{"formula": "Cu", "sg": "Fm-3m, #225", "case": "interstitial N paired with Al substituting for Cu, 108 atoms in the defect-free supercell", "xc": "r2SCAN", "remark": "not checked against measurements", "binding energy (most stable structure identified, positive for attraction and negative for repulsion) [eV]": 0.380}